compound; space group; system; functional; remark; result; experiment
LaAuGa2Al4; P4/mmm, #123; -; TM; -; density of states within about 0.2 eV of the Fermi energy 0.247 states/eV per atom; -
MoWCo4Ni2; Cmmm, #65; +2.4% biaxial strain in the (010) plane, other dimensions held; HSE06 hybrid DFT; -; "density of states within about 0.2 eV of the Fermi energy 0.550 states/eV per atom; ΔE vs. the undeformed cell 24.19 meV per atom; average in-plane stress (tensile positive) 13.59 GPa"; -
Co4PdNi; P-6m2, #187; -; DFT (PBEsol); -; "density of states within about 0.2 eV of the Fermi energy 0.794 states/eV per atom; degree of spin polarisation around E_F -59.24 %; polycrystalline shear modulus in the Voigt-Reuss-Hill approximation 107.5 GPa; Young's modulus (Voigt–Reuss–Hill average) 278.7 GPa; elastic tensor component C11 389.1 GPa; elastic tensor component C12 162.3 GPa"; -
Pt3AgCu4; Pmm2, #25; -1% uniaxial strain along [010]; HSE06 hybrid DFT; -; "density of states within about 0.2 eV of the Fermi energy 0.327 states/eV per atom; ΔE vs. the undeformed cell 0.403 meV per atom; stress along the uniaxial loading direction (positive for tension) -0.780 GPa"; -
IrCo2NiAl4; R-3m, #166; -; MS-B86bl; -; "density of states within about 0.2 eV of the Fermi energy 0.234 states/eV per atom; degree of spin polarisation around E_F 32.33 %; maximum local spin moment 0.863 Bohr magnetons"; -
Ir2Ni; P-3m1, #164; +1.5% biaxial strain in the (11-20) plane; vdW-DF2; -; "density of states within about 0.2 eV of the Fermi energy 1.350 states/eV per atom; mean carrier speed at the Fermi energy 3.829 10⁵ m/s"; -
Mn; Fm-3m, #225; at 10 GPa; DFT (PBEsol); -; "density of states within about 0.2 eV of the Fermi energy 1.398 states/eV per atom; mean carrier speed at the Fermi energy 4.235 10⁵ m/s; H − H(P63/mmc) 21.35 meV per atom"; -
In4Se3; R-3m, #166; -; r2SCAN meta-GGA; doubtful; density of states within about 0.2 eV of the Fermi energy 0.401 states/eV per atom; -
EuZnIn; Imm2; +1.6% biaxial strain in the (001) plane; DFT (PBEsol); doubtful; density of states within about 0.2 eV of the Fermi energy 1.720 states/eV per atom; -
Zr3Sn; P63/mmc, #194; -; HSE06 hybrid DFT; -; density of states within about 0.2 eV of the Fermi energy 0.705 states/eV per atom; -
NbSn2S3Se3; R3; at 6 GPa; optB88-vdW; doubtful: the average over energy may be far from the value at the Fermi level itself, and can even change the other way; density of states within about 0.2 eV of the Fermi energy 0.241 states/eV per atom; -
RuIr7; Fm-3m, #225; -; WC; -; density of states within about 0.2 eV of the Fermi energy 0.984 states/eV per atom; -
Ca2Ni2O5; P4/mmm, #123; +3.6% biaxial strain in the (110) plane; SCAN; -; density of states within about 0.2 eV of the Fermi energy 0.135 states/eV per atom; -
RuPd5; C2/m, #12; -; r²SCAN-L; -; density of states within about 0.2 eV of the Fermi energy 1.688 states/eV per atom; -
Cd2SnGeAs4; I-42m, #121; +1.5% shear strain between [110] and [001]; DFT-LDA; -; density of states within about 0.2 eV of the Fermi energy 0.121 states/eV per atom; -
Cu4Al; R-3m, #166; -; WC; -; density of states within about 0.2 eV of the Fermi energy 0.314 states/eV per atom; -
SrCoGaO6; P312, #149; -; DFT (PBEsol); doubtful: the run may have ended in a false, metastable or unconverged electronic or spin state; "density of states within about 0.2 eV of the Fermi energy 1.334 states/eV per atom; degree of spin polarisation around E_F -21.61 %; maximum local spin moment 0.419 Bohr magnetons"; -
ZrCoNiZn; F222, #22; -3% biaxial strain in the (110) plane; DFT (PBEsol); doubtful: it relaxed to a cell whose proportions differ from the given one's by over 8%; "density of states within about 0.2 eV of the Fermi energy 0.683 states/eV per atom; mean carrier speed at the Fermi energy 3.588 10⁵ m/s; ΔE vs. the undeformed cell 2.029 meV per atom; average in-plane stress (tensile positive) -1.020 GPa"; -
V3Cr3RhGa; R3, #146; on the lattice of V3Mo3RhGa; MGGAC; doubtful; "density of states within about 0.2 eV of the Fermi energy 0.672 states/eV per atom; degree of spin polarisation around E_F -30.12 %; maximum local spin moment 2.838 Bohr magnetons"; -
CoCuAg; I4mm; at 8 GPa; HSE06 hybrid DFT; -; "density of states within about 0.2 eV of the Fermi energy 0.436 states/eV per atom; degree of spin polarisation around E_F -47.08 %; maximum local spin moment 2.356 Bohr magnetons"; -
ZrNi2Si2; I4/mmm, #139; -1% biaxial strain in the (001) plane; TM; -; "density of states within about 0.2 eV of the Fermi energy 0.631 states/eV per atom; ΔE vs. the undeformed cell 2.321 meV per atom; average in-plane stress (tensile positive) -2.530 GPa"; -
CsBe4Sb3; P4/mmm, #123; on the lattice of CsBe4As3; PBEsol+D3(BJ); -; density of states within about 0.2 eV of the Fermi energy 0.091 states/eV per atom; -
NpS; Fm-3m, #225; -; r2SCAN meta-GGA; -; "density of states within about 0.2 eV of the Fermi energy 1.773 states/eV per atom; mean carrier speed at the Fermi energy 1.736 10⁵ m/s; degree of spin polarisation around E_F 68.00 %; maximum local spin moment 3.858 Bohr magnetons"; ordered moment = 0.9 μB (NaCl type, for Np)
Au2InSn; R-3m, #166; -; DFT (PBEsol); -; "density of states within about 0.2 eV of the Fermi energy 0.416 states/eV per atom; mean carrier speed at the Fermi energy 11.65 10⁵ m/s; energy relative to the Pmmn phase 86.16 meV per atom"; -